compound; system; functional; remark; result
Si substituting for Co at the coincidence interface of B20 CoSi(001) with two sheets of graphene; substituting on the most compressed Co site, one antisite atom per 0.77 nm², matched at 4:15 surface cells, rotated by 15°, graphene strained by 0.8% and -3%; r2SCAN+rVV10; "not checked against measurements; an idealized interface, with no sites tried inside the graphene; r2SCAN probably overstates its magnetism; may not be fully relaxed; the host has moments that may be an artifact; the interface was relaxed in a higher electronic state; the antisite atom relaxes over 1 Å off that site"; impurity segregation energy with respect to a substitutional lattice site in bulk CoSi (negative if bound) -1.53 eV
C-for-Si substitution at the B20 CoSi(001)‖bcc-Ta(110) coincidence interface; one impurity atom per 1.15 nm², near-coincidence match of 6:15 surface cells, in-plane rotation 1°, misfit accommodated by straining the tantalum 2.7% and -3.2%; RPBE; "not checked against measurements; an idealized interface, with no sites tried inside the Ta; a lower structure may exist; a lower, rearranged form isn't counted; the interface was relaxed in a higher electronic state"; segregation energy at the most stable site, relative to a substitutional site in bulk CoSi (negative = favorable segregation) -2.68 eV